At the GGA-PBEsol level, the band of the C-C stretch of CH bonded to two C and Hf (the lower in wavenumber of 2 such; 2 modes per cell) at the reacting site after the step O-Hf(C5H5)2Cl* + H2O → O-Hf(C5H5)2(OH)* + HCl (earlier: HfCp2Cl2 binds at O-H and loses Cl as HCl) on α-cristobalite SiO2(101) slab bearing 4.9 single silanols (≡Si-OH) per square nanometer of surface (1.6 nm² per periodic cell) (remark: not checked against measurements; another conformer than in r2SCAN+rVV10; the product may have lower forms) shows an integrated IR absorption intensity per cell, polarised along the surface normal of 7.6 km/mol.